Simulation summary

A Pb dopant on a Hf site in baddeleyite-type HfO2 (most stable geometry for each charge state) was studied in DFT-HSE06 (remark: the supercell may bias an open shell's anisotropy; not checked against measurements), where its slope of the formation energy with tensile biaxial strain in the (001) plane (charge +1, Fermi level at the valence band top) equals -65 meV/% and its slope of the formation energy with tensile strain under uniaxial stress along [100] (charge +1, Fermi level at the valence band top) equals -12 meV/%.